Relaxed structures from a DFT study of interstitial Cu at the Cd core of the Frank partial of interstitial type in CdTe (F-43m)

They can include metastable forms and reference structures, such as a clean host or a free molecule. Learned potentials proposed many of the starting structures, and made any amorphous part.

The defect in the dipole's cell (Cd312CuTe312, charge +2, net moment 1 μB), relaxed in r2SCAN:
625
Lattice="24.1519 -24.6526 0.0031 23.9229 24.6526 -0.1369 0 0 18.5481" pbc="T T T"
Te 30.963 -0.516 -0.052
Cd 25.372 0.464 -0.051
Te 44.239 1.377 -0.108
Cd 41.579 2.232 -0.087
Te 25.318 3.316 -0.064
Cd 28.027 4.245 -0.073
Te 41.382 5.028 -0.103
Te 19.868 7.137 -0.061
Te 28.053 7.098 -0.088
Cd 22.59 8.011 -0.076
Cd 30.718 8.133 -0.1
Cd 38.517 9.335 -0.129
Te 22.682 10.863 -0.088
Te 30.774 10.996 -0.107
Te 14.636 11.643 -0.054
Cd 25.374 11.795 -0.098
Cd 17.415 12.179 -0.07
Cd 33.311 12.327 -0.099
Te 25.428 14.637 -0.107
Te 17.394 15.015 -0.087
Cd 28.089 15.633 -0.114
Te 28.085 18.47 -0.121
Cd 25.433 -22.231 0.014
Te 25.278 -19.408 0
Cd 20.078 -18.538 0.012
Cd 27.919 -18.434 -0.01
Te 20.008 -15.728 -0.003
Te 27.923 -15.615 -0.013
Cd 30.614 -14.763 -0.014
Cd 22.642 -14.663 -0.013
Te 14.699 -12.495 0.02
Te 30.631 -11.943 -0.025
Te 22.646 -11.83 -0.016
Cd 33.399 -11.353 -0.029
Cd 17.275 -11.239 0.002
Cd 25.314 -10.845 -0.023
Te 9.523 -9.488 0.021
Te 33.363 -8.492 -0.04
Te 17.378 -8.399 0
Cd 12.068 -8.159 0.04
Te 25.361 -8.003 -0.029
Cd 36.139 -7.983 -0.043
Cd 19.957 -7.156 -0.017
Cd 28.061 -7.096 -0.034
Cd 6.777 -5.107 0.027
Te 36.082 -5.083 -0.024
Te 19.988 -4.297 -0.02
Te 28.141 -4.241 -0.043
Cd 30.876 -3.414 -0.043
Cd 22.663 -3.3 -0.032
Te 6.718 -2.287 0.014
Cd 4.06 -1.392 0.008
Te 22.65 -0.443 -0.045
Cd 17.064 0.31 -0.029
Cd 33.657 0.468 0.002
Te 17.019 3.326 0.021
Cd 19.746 4.253 -0.038
Te 11.853 8.558 0.028
Cd 14.692 8.768 -0.032
Te 12.235 -5.334 0.062
Cd 37.719 2.275 0.258
Cd 11.819 5.798 0.302
Te 8.055 1.558 2.024
Cd 40.555 -1.407 2.144
Cd 13.67 -1.028 2.097
Te 37.375 4.392 2.116
Te 40.24 -5.793 2.192
Cd 43.001 -5.175 2.199
Te 16.022 -4.681 2.245
Te 43.148 -2.36 2.16
Cd 8.059 -1.239 2.244
Te 40 1.36 2.192
Cd 5.351 2.394 2.207
Cd 45.471 2.387 2.217
Te 29.456 3.31 2.234
Te 12.86 4.115 2.245
Cd 32.133 4.313 2.203
Cd 39.878 5.762 2.158
Te 23.967 7.081 2.243
Te 32.115 7.201 2.213
Cd 26.667 8.025 2.23
Cd 34.58 8.674 2.234
Te 26.736 10.872 2.22
Te 18.648 11.078 2.25
Te 34.708 11.515 2.219
Cd 21.38 11.855 2.234
Cd 29.398 11.902 2.212
Te 21.422 14.694 2.221
Te 29.465 14.752 2.204
Cd 24.112 15.6 2.211
Cd 16.097 16.03 2.229
Cd 32.054 15.96 2.206
Te 24.113 18.434 2.202
Cd 26.768 19.416 2.197
Cd 24.135 23.226 2.191
Te 24.172 -23.259 2.312
Te 21.377 -19.453 2.338
Te 29.196 -19.444 2.293
Cd 24.008 -18.42 2.322
Te 16.009 -16.083 2.314
Te 31.922 -15.744 2.294
Te 23.964 -15.596 2.311
Cd 18.614 -14.908 2.314
Cd 26.624 -14.62 2.298
Te 34.691 -12.342 2.315
Te 18.667 -12.078 2.313
Te 26.652 -11.789 2.296
Cd 21.28 -10.926 2.302
Cd 29.353 -10.902 2.288
Te 37.44 -9.046 2.271
Te 21.332 -8.08 2.297
Te 29.409 -8.059 2.28
Cd 15.961 -7.537 2.291
Cd 32.16 -7.305 2.267
Cd 24.001 -7.076 2.291
Te 8.233 -5.863 2.323
Te 32.234 -4.416 2.266
Te 24.059 -4.225 2.28
Cd 35.007 -3.686 2.272
Cd 18.578 -3.396 2.299
Cd 26.762 -3.306 2.276
Te 2.844 -2.4 2.341
Te 35.159 -0.677 2.268
Te 18.523 -0.511 2.293
Te 26.8 -0.451 2.262
Cd 29.523 0.448 2.257
Cd 21.225 0.473 2.269
Te 21.172 3.334 2.277
Cd 23.905 4.229 2.259
Cd 15.649 4.589 2.264
Cd 7.692 6.099 2.292
Te 15.841 7.51 2.275
Cd 18.593 8.217 2.259
Cd 13.346 12.731 2.266
Cd 13.304 -11.752 2.356
Te 13.444 -8.917 2.375
Cd 10.808 -4.598 2.375
Cd 10.537 9.481 2.379
Te 10.873 -1.76 2.466
Cd 37.552 0.304 3.711
Cd 38.924 -4.854 4.515
Te 39.081 -2.031 4.475
Cd 44.39 -1.41 4.5
Cd 33.642 0.391 4.515
Te 3.973 1.444 4.509
Te 44.137 1.389 4.488
Cd 41.462 2.259 4.46
Cd 8.963 2.366 4.548
Te 33.517 3.326 4.537
Cd 35.865 4.939 4.511
Te 41.317 5.052 4.483
Cd 11.78 5.477 4.454
Te 28.055 7.096 4.546
Te 36.026 7.793 4.499
Cd 30.721 8.122 4.533
Cd 38.518 9.259 4.509
Te 30.773 10.988 4.529
Cd 25.378 11.801 4.538
Cd 33.307 12.326 4.531
Te 25.436 14.645 4.529
Cd 28.097 15.647 4.52
Cd 20.127 15.686 4.536
Te 20.131 18.511 4.519
Te 28.112 18.487 4.508
Cd 22.814 19.413 4.517
Te 22.854 22.246 4.501
Cd 25.475 -22.245 4.591
Te 25.295 -19.417 4.627
Cd 20.027 -18.543 4.642
Cd 27.934 -18.435 4.612
Te 19.993 -15.732 4.638
Te 27.924 -15.613 4.61
Cd 22.628 -14.66 4.627
Cd 30.609 -14.748 4.591
Te 30.638 -11.925 4.604
Te 22.643 -11.828 4.624
Cd 33.396 -11.289 4.626
Cd 17.269 -11.24 4.624
Cd 25.314 -10.845 4.616
Te 17.359 -8.396 4.605
Te 33.372 -8.434 4.599
Te 25.368 -8.003 4.609
Cd 36.148 -7.935 4.578
Cd 19.949 -7.178 4.615
Cd 28.07 -7.097 4.602
Cd 6.804 -5.072 4.618
Te 36.104 -5.022 4.567
Te 19.994 -4.318 4.598
Te 28.148 -4.242 4.593
Cd 14.702 -3.93 4.635
Cd 30.88 -3.409 4.581
Cd 22.664 -3.305 4.592
Te 6.827 -2.242 4.587
Cd 4.145 -1.374 4.635
Te 30.933 -0.521 4.58
Te 22.653 -0.449 4.578
Cd 17.113 0.407 4.618
Cd 25.369 0.464 4.574
Te 25.327 3.316 4.573
Te 16.975 3.365 4.581
Cd 28.04 4.244 4.553
Cd 19.729 4.253 4.587
Te 8.972 5.172 4.614
Te 19.868 7.138 4.578
Cd 22.593 8.011 4.564
Te 11.84 8.325 4.631
Cd 14.648 8.738 4.577
Te 22.687 10.864 4.552
Te 14.603 11.61 4.586
Cd 17.382 12.163 4.562
Te 17.375 15.004 4.55
Te 14.716 -12.561 4.653
Te 9.52 -9.492 4.665
Cd 12.042 -8.115 4.69
Te 14.59 -1.073 4.684
Te 12.149 -5.283 4.76
Te 11.706 1.764 4.948
Cd 11.555 -1.095 5.092
Cd 37.405 1.364 6.46
Cd 42.999 -5.187 6.847
Te 43.145 -2.374 6.831
Cd 40.55 -1.416 6.789
Te 7.665 1.398 6.812
Cd 45.451 2.364 6.79
Cd 39.867 5.66 6.813
Te 32.117 7.187 6.85
Cd 34.599 8.631 6.797
Te 34.718 11.474 6.826
Cd 29.395 11.9 6.843
Te 29.458 14.749 6.839
Cd 24.109 15.603 6.844
Cd 32.038 15.971 6.838
Te 24.119 18.439 6.831
Cd 26.777 19.425 6.82
Cd 24.129 23.246 6.811
Te 24.187 -23.235 6.913
Te 21.366 -19.469 6.945
Te 29.204 -19.393 6.939
Cd 23.996 -18.429 6.933
Te 31.909 -15.697 6.92
Te 23.966 -15.604 6.938
Cd 18.58 -14.922 6.948
Cd 26.63 -14.632 6.932
Te 34.696 -12.378 6.919
Te 18.647 -12.087 6.945
Te 26.654 -11.798 6.93
Cd 21.264 -10.935 6.94
Cd 29.354 -10.911 6.925
Te 37.432 -9.033 6.893
Te 21.322 -8.086 6.934
Te 29.412 -8.065 6.918
Cd 15.987 -7.605 6.949
Cd 32.157 -7.288 6.92
Cd 23.991 -7.078 6.922
Te 40.232 -5.784 6.854
Te 16.105 -4.755 6.933
Te 32.235 -4.401 6.904
Te 24.044 -4.227 6.915
Cd 35.028 -3.737 6.893
Cd 18.62 -3.384 6.915
Cd 26.749 -3.31 6.904
Te 2.845 -2.387 6.931
Te 35.106 -0.663 6.913
Te 18.561 -0.506 6.913
Te 26.776 -0.455 6.897
Cd 29.495 0.448 6.883
Cd 21.249 0.476 6.896
Te 40.256 1.359 6.854
Cd 5.064 2.45 6.895
Te 21.165 3.338 6.904
Te 29.44 3.308 6.879
Cd 23.899 4.228 6.887
Cd 32.119 4.298 6.869
Te 37.328 4.263 6.879
Cd 7.714 6.162 6.919
Te 23.971 7.079 6.879
Te 15.816 7.494 6.909
Cd 26.669 8.022 6.864
Cd 18.588 8.215 6.894
Cd 10.542 9.425 6.919
Te 26.735 10.869 6.855
Te 18.639 11.075 6.88
Cd 21.373 11.859 6.867
Cd 13.341 12.744 6.902
Te 21.416 14.7 6.858
Cd 16.09 16.037 6.864
Te 15.993 -16.159 6.965
Cd 13.307 -11.781 6.96
Te 13.455 -8.949 6.979
Te 8.175 -5.854 6.965
Cd 8.082 -1.413 6.968
Cd 15.909 4.538 6.972
Cd 10.705 -4.525 7.094
Te 12.98 4.725 7.108
Te 10.757 -1.756 7.608
Te 12.005 2.146 7.655
Te 14.548 -0.915 8.822
Cd 9.2 2.53 8.819
Te 39.117 -2.076 9.149
Te 44.2 1.382 9.134
Cd 35.738 5.101 9.104
Te 41.352 5.064 9.137
Cd 38.536 9.289 9.141
Cd 33.316 12.312 9.134
Te 28.082 18.47 9.146
Cd 22.828 19.421 9.148
Te 22.863 22.254 9.135
Cd 25.425 -22.228 9.246
Te 30.636 -11.934 9.246
Cd 33.404 -11.338 9.24
Cd 25.311 -10.85 9.244
Te 33.369 -8.474 9.225
Te 25.357 -8.009 9.239
Cd 36.141 -7.949 9.213
Cd 28.057 -7.107 9.231
Te 36.086 -5.041 9.218
Cd 38.905 -4.885 9.201
Te 28.127 -4.253 9.221
Cd 14.681 -3.757 9.163
Cd 30.858 -3.424 9.219
Cd 22.657 -3.306 9.235
Cd 44.385 -1.428 9.173
Te 30.876 -0.534 9.214
Te 22.639 -0.449 9.227
Cd 17.066 0.308 9.243
Cd 33.581 0.332 9.227
Cd 25.357 0.462 9.217
Te 3.905 1.43 9.236
Cd 41.555 2.277 9.217
Te 25.313 3.314 9.209
Te 33.518 3.317 9.207
Cd 28.023 4.243 9.195
Cd 19.747 4.251 9.234
Te 9.05 5.269 9.23
Te 19.868 7.136 9.21
Te 28.052 7.095 9.183
Te 35.993 7.897 9.158
Cd 22.591 8.009 9.195
Cd 30.716 8.129 9.158
Cd 14.696 8.771 9.238
Te 22.681 10.861 9.185
Te 30.773 10.992 9.159
Te 14.639 11.646 9.211
Cd 25.372 11.794 9.172
Cd 17.416 12.192 9.2
Te 25.425 14.636 9.161
Te 17.388 15.029 9.185
Cd 28.085 15.634 9.155
Cd 20.14 15.709 9.179
Te 20.139 18.534 9.173
Te 25.276 -19.405 9.255
Cd 20.067 -18.529 9.261
Cd 27.917 -18.429 9.255
Te 19.995 -15.722 9.263
Te 27.926 -15.61 9.253
Cd 30.616 -14.755 9.255
Cd 22.634 -14.663 9.254
Te 14.7 -12.536 9.29
Te 22.641 -11.832 9.254
Cd 17.269 -11.256 9.271
Te 9.526 -9.503 9.278
Te 17.374 -8.414 9.271
Cd 12.068 -8.167 9.303
Cd 19.952 -7.164 9.251
Te 12.238 -5.341 9.33
Cd 6.772 -5.101 9.295
Te 19.983 -4.304 9.251
Te 6.712 -2.283 9.283
Cd 4.054 -1.388 9.273
Te 17.02 3.324 9.294
Te 11.856 8.563 9.299
Cd 36.993 -0.275 9.356
Cd 11.821 5.804 9.576
Cd 37.673 2.309 9.667
Te 8.046 1.559 11.292
Cd 13.672 -1.027 11.368
Cd 45.5 2.395 11.425
Te 37.436 -9.058 11.519
Cd 32.128 -7.364 11.547
Te 40.237 -5.805 11.517
Cd 42.989 -5.141 11.487
Te 16.022 -4.682 11.518
Te 32.164 -4.485 11.533
Te 24.048 -4.228 11.549
Cd 34.926 -3.779 11.535
Cd 26.75 -3.314 11.54
Te 43.048 -2.321 11.482
Cd 40.434 -1.332 11.534
Cd 8.06 -1.239 11.511
Te 35.048 -0.835 11.53
Te 26.771 -0.458 11.537
Cd 29.483 0.448 11.534
Cd 21.225 0.47 11.546
Cd 5.34 2.392 11.469
Te 29.432 3.309 11.52
Te 12.859 4.116 11.516
Cd 23.902 4.226 11.533
Cd 32.098 4.326 11.498
Te 37.395 4.531 11.533
Cd 15.648 4.588 11.537
Cd 40.002 5.802 11.485
Te 23.965 7.078 11.516
Te 32.098 7.208 11.488
Te 15.84 7.51 11.546
Cd 26.663 8.024 11.499
Cd 18.593 8.215 11.529
Cd 34.55 8.692 11.461
Te 26.735 10.871 11.49
Te 18.647 11.077 11.517
Te 34.702 11.526 11.467
Cd 21.378 11.855 11.507
Cd 29.396 11.904 11.476
Cd 13.343 12.721 11.529
Te 21.422 14.694 11.492
Te 29.466 14.754 11.47
Cd 24.114 15.596 11.482
Cd 16.093 16.02 11.513
Cd 32.054 15.962 11.457
Te 24.118 18.43 11.464
Cd 26.771 19.414 11.467
Cd 24.138 23.224 11.456
Te 24.196 -23.26 11.557
Te 21.375 -19.449 11.582
Te 29.188 -19.446 11.56
Cd 24.009 -18.424 11.579
Te 16.021 -16.054 11.613
Te 31.918 -15.749 11.562
Te 23.96 -15.601 11.575
Cd 18.632 -14.892 11.595
Cd 26.621 -14.632 11.568
Te 34.687 -12.35 11.581
Te 18.667 -12.067 11.589
Cd 13.307 -11.754 11.615
Te 26.638 -11.802 11.566
Cd 21.282 -10.922 11.574
Cd 29.339 -10.929 11.563
Te 13.444 -8.919 11.64
Te 21.327 -8.078 11.569
Te 29.378 -8.09 11.553
Cd 15.961 -7.538 11.56
Cd 23.996 -7.079 11.559
Te 8.234 -5.862 11.585
Cd 10.809 -4.597 11.64
Cd 18.578 -3.398 11.572
Te 2.846 -2.402 11.607
Te 18.522 -0.512 11.568
Te 40.157 1.459 11.554
Te 21.17 3.332 11.551
Cd 7.685 6.094 11.563
Cd 10.533 9.474 11.649
Te 10.875 -1.759 11.731
Cd 37.876 2.314 13.375
Cd 11.773 5.471 13.727
Cd 36.137 -8.01 13.842
Te 36.077 -5.121 13.811
Cd 38.891 -4.87 13.834
Cd 30.855 -3.446 13.848
Te 38.957 -2.05 13.822
Cd 44.416 -1.44 13.769
Te 30.906 -0.542 13.84
Cd 33.581 0.428 13.766
Te 3.974 1.441 13.777
Te 44.329 1.371 13.771
Cd 41.719 2.291 13.775
Cd 8.948 2.361 13.821
Te 33.535 3.356 13.817
Cd 28.024 4.247 13.838
Te 41.403 5.076 13.801
Te 28.044 7.099 13.821
Te 35.974 7.95 13.789
Cd 22.592 8.008 13.837
Cd 30.703 8.137 13.807
Cd 14.643 8.733 13.85
Cd 38.529 9.3 13.806
Te 22.689 10.861 13.823
Te 30.768 11.001 13.798
Cd 25.38 11.799 13.811
Cd 17.381 12.147 13.834
Cd 33.294 12.351 13.774
Te 25.441 14.642 13.798
Te 17.38 14.986 13.823
Cd 28.103 15.644 13.792
Cd 20.127 15.687 13.806
Te 20.143 18.513 13.783
Te 28.119 18.483 13.776
Cd 22.832 19.397 13.788
Te 22.88 22.229 13.772
Cd 25.473 -22.248 13.854
Te 25.282 -19.422 13.895
Cd 20.102 -18.515 13.919
Cd 27.925 -18.45 13.882
Te 20.021 -15.711 13.913
Te 27.913 -15.629 13.882
Cd 30.6 -14.775 13.864
Cd 22.654 -14.649 13.9
Te 14.711 -12.525 13.929
Te 30.621 -11.954 13.878
Te 22.644 -11.82 13.896
Cd 33.382 -11.335 13.899
Cd 17.271 -11.224 13.9
Cd 25.314 -10.845 13.887
Te 9.514 -9.469 13.925
Te 33.352 -8.488 13.872
Te 17.358 -8.382 13.88
Te 25.353 -8.005 13.881
Cd 19.952 -7.173 13.889
Cd 28.053 -7.106 13.872
Cd 6.812 -5.078 13.888
Te 19.995 -4.313 13.873
Te 28.118 -4.251 13.865
Cd 14.703 -3.925 13.907
Cd 22.666 -3.305 13.869
Te 6.839 -2.246 13.855
Cd 4.158 -1.376 13.897
Te 22.653 -0.448 13.858
Cd 17.113 0.408 13.893
Cd 25.371 0.461 13.862
Te 25.317 3.314 13.852
Te 16.973 3.365 13.855
Cd 19.727 4.253 13.861
Cd 35.766 5.146 13.906
Te 8.964 5.167 13.886
Te 19.867 7.137 13.851
Te 11.835 8.318 13.903
Te 14.599 11.604 13.856
Cd 12.043 -8.107 13.953
Te 12.148 -5.275 14.029
Te 14.588 -1.068 13.956
Te 11.693 1.762 14.215
Cd 11.549 -1.098 14.359
Cd 36.988 -0.06 14.395
Te 40.259 -5.828 16.116
Cd 43.021 -5.188 16.115
Te 43.147 -2.377 16.092
Cd 40.538 -1.447 16.079
Te 34.805 -1.029 16.139
Te 7.655 1.395 16.088
Te 40.391 1.362 16.081
Cu 37.921 1.988 16.08
Cd 45.521 2.375 16.122
Cd 32.108 4.314 16.148
Te 37.436 4.487 16.116
Cd 39.98 5.786 16.126
Te 32.101 7.206 16.12
Cd 26.667 8.026 16.144
Cd 34.523 8.743 16.083
Te 26.737 10.873 16.131
Te 34.686 11.568 16.1
Cd 21.373 11.852 16.138
Cd 29.399 11.904 16.122
Te 21.422 14.693 16.123
Te 29.462 14.752 16.115
Cd 24.117 15.593 16.117
Cd 16.087 15.998 16.139
Cd 32.045 15.968 16.115
Te 24.134 18.428 16.103
Cd 26.791 19.418 16.093
Cd 24.165 23.241 16.07
Te 24.244 -23.241 16.207
Te 21.386 -19.466 16.24
Te 29.192 -19.401 16.215
Cd 24.014 -18.435 16.219
Te 31.901 -15.709 16.197
Te 23.966 -15.61 16.217
Cd 18.633 -14.877 16.228
Cd 26.629 -14.65 16.209
Te 34.69 -12.397 16.198
Te 18.662 -12.05 16.222
Te 26.63 -11.819 16.206
Cd 13.302 -11.747 16.239
Cd 29.329 -10.958 16.2
Cd 21.282 -10.916 16.218
Te 37.427 -9.058 16.175
Te 21.327 -8.071 16.211
Te 29.353 -8.118 16.193
Cd 15.989 -7.591 16.226
Cd 32.096 -7.401 16.193
Cd 23.997 -7.07 16.201
Te 8.176 -5.855 16.241
Te 16.105 -4.743 16.208
Te 32.118 -4.527 16.177
Te 24.048 -4.219 16.194
Cd 34.91 -4.021 16.159
Cd 18.623 -3.379 16.192
Cd 26.752 -3.305 16.189
Te 2.877 -2.394 16.201
Cd 8.081 -1.414 16.243
Te 18.562 -0.502 16.19
Te 26.8 -0.449 16.18
Cd 29.528 0.448 16.181
Cd 21.251 0.478 16.176
Cd 5.05 2.441 16.175
Te 21.162 3.339 16.18
Te 29.442 3.309 16.154
Cd 23.895 4.231 16.167
Cd 15.905 4.537 16.246
Cd 7.704 6.15 16.195
Te 23.969 7.081 16.155
Te 15.812 7.492 16.184
Cd 18.585 8.209 16.169
Cd 10.535 9.408 16.195
Te 18.639 11.068 16.155
Cd 13.337 12.723 16.179
Te 16.035 -16.062 16.254
Te 13.451 -8.919 16.254
Cd 10.706 -4.525 16.368
Te 12.975 4.719 16.38
Te 10.758 -1.754 16.879
Te 11.998 2.14 16.922
Cd 37.142 -0.118 17.64
Te 14.546 -0.91 18.1
Cd 9.195 2.526 18.092
Cd 38.898 -4.888 18.403
Cd 14.68 -3.753 18.441
Te 39.039 -2.074 18.389
Cd 44.447 -1.426 18.395
Te 33.593 3.39 18.435
Cd 35.86 5.225 18.421
Te 35.96 8.022 18.4
Cd 20.146 15.692 18.445
Te 20.158 18.515 18.434
Cd 22.842 19.411 18.419
Te 22.912 22.242 18.395
Te 3.911 1.426 18.53
Te 9.047 5.266 18.505
